First-principles data

Within DFT (r2SCAN), In$_{5}$Ag$_{3}$ in P6$_{3}$/mcm is found to have a small-sphere absorption in water over the 400–700 nm range of 6.3 μm²/μm³ and a small-sphere absorption in water over the 700–1350 nm range of 1.4 μm²/μm³.